| Compound | System | Functional | Remark | Change in the vacuum level from the unmodified surface, with potentials aligned deep in the slab [eV] |
|---|---|---|---|---|
| initially bare amorphous HfO2, after adsorbing 2.5 HF per nm² | 1.20 nm² cell | r2SCAN+rVV10 | a rebuilt layer, which a real surface needn't reach; one patch of a glass that a learned potential made | -0.67 |
| Cl-passivated Si(111) slab, one Cl per top Si atom, with 1.7 Cl per square nanometre adsorbed on it | 1.15 nm^2 surface supercell | HSE06//r2SCAN+rVV10 | a rebuilt layer, which a real surface needn't reach; r2SCAN+rVV10 missed its lab check on level shifts | 0.20 |